Calculated properties

DD-r2SCAN + one-dimensional multiphonon theory with HSE06 coupling gives Ag on Ti's site in tetragonal SrTiO3 [I4/mcm] (net spin 1 μB at charge -2 and 0 μB at charge -3) (remark: depends on the cell's size; may include a distortion of the host itself; such values missed their lab check badly, and real capture can be far faster) a σn(T = 300 K) for direct multiphonon capture of an electron at a defect of charge -2 of 6.1e-16 cm².
optB86b-vdW on r2SCAN geometries gives Ga impurity in Ni2Si [Pnma, no. 62] (rich limits set by the pure elements or spontaneous vacancies, ignoring other compounds) (remark: not checked against measurements; this route is in doubt) an activation energy for interstitial diffusion at equilibrium under Ni-rich conditions, referenced to the most stable site of 5.81 eV and an activation energy for interstitial diffusion at equilibrium under Si-rich conditions, referenced to the most stable site of 4.20 eV.
optB86b-vdW on r2SCAN geometries predicts that Mg diffusion by exchange with a vacancy in CHf [Fm-3m, no. 225] (on Hf's site, paired with a vacancy of Hf) (remark: not checked against measurements; a lower path may be missing; activation energies built on it missed their lab check) has a 3D migration barrier of 4.89 eV and a highest saddle-point energy for solute jumps, relative to the most stable solute–vacancy pair of 2.37 eV.
r2SCAN molecular dynamics predicts that the recoil ejection of Ge from the surface of Ge(100)-(2×1), with one Cl on each dimer atom (kick along the outward normal to the Ge atom, which has 4 Ge-Ge bonds to the surface and lies 3.28 Å below the highest atom, 1.28 nm² cell at 0 K, one trajectory after a recoil of 10.42 eV) has a kinetic energy of Ge along the surface normal at t = 100.35 fs of 2.47 eV, a kinetic energy of Ge along the surface normal at t = 120.03 fs of 2.12 eV, a kinetic energy of Ge along the surface normal at t = 141.93 fs of 1.67 eV, a kinetic energy of Ge along the surface normal at t = 171.52 fs of 1.11 eV, a kinetic energy of Ge along the surface normal at t = 202.78 fs of 0.74 eV and a kinetic energy of Ge along the surface normal at t = 238.51 fs of 0.53 eV.
PBEsol on HSE06 geometries predicts that the Ge–N complex (Ge(Ga)–N(i)) in alpha-GaN (charge +1, spin 1/2, about C1 symmetry, nucleus: N with 4 Ga at 1.93 to 1.96 Å, 2.82 Å from the atom with the most spin) has a ¹⁴N isotropic hyperfine coupling constant of 8.51 MHz, an axial part b of the ¹⁴N hyperfine interaction (A∥ = a_iso + 2b) of 2.33 MHz, a CQ(¹⁴N) of 0.41 MHz and an atomic spin population (Voronoi partitioning) of 0.045 electrons.
harmonic transition-state theory on optB88-vdW//rev-vdW-DF2 gives the reaction HCOOH* → COOH* + H* on Ir(111) precovered with 1.9 (Cp) per nm² (1.61 nm² cell) (remark: the same calculation in rev-vdW-DF2 missed its lab check on clean surfaces' barriers; the layer has a lower arrangement that the search missed) a decadic logarithm of the forward rate coefficient in s⁻¹ at 200 °C of 8.1, a decadic logarithm of the forward rate coefficient in s⁻¹ at 300 °C of 8.9, a decadic logarithm of the forward rate coefficient in s⁻¹ at 400 °C of 9.5 and a 300 °C reverse rate constant per site at unit coverages, log10(k/s⁻¹) of 2.0.
r2SCAN meta-GGA gives Ge_Hf at the (111) CTB with a cation twin plane in HfN [Fm-3m, no. 225] a Bader charge of Ge at the site nearest the fault plane of 0.38 e, a d_min(Ge–X) at the site nearest the fault plane, X = any neighboring atom of 2.136 Å, a Bader charge of Ge far from the fault of 1.10 e, a shortest bond length of Ge in the bulk-like region away from the fault of 2.283 Å and a relaxation volume Ω_rel in the bulk-like region distant from the fault of 2.3 Å³.
HSE06-D3(BJ)//r2SCAN+rVV10 predicts that the etch step (*Si)3CH + Cl(g) → (*Si)3C• + HCl(g) (Cl• taking H) on H-saturated 4H-SiC(000-1), where each top C atom holds one H (0.98 nm² cell) (remark: this method missed its lab check on barriers; its electronic state is in doubt; no saddle was found; on the hexagonally stacked one of this polytype's two terraces; semilocal DFT tends to lower or remove radicals' barriers; the gas has taken charge in one state, which semilocal DFT tends to put too low) has an activation barrier relative to the adsorbed state of 0.69 eV.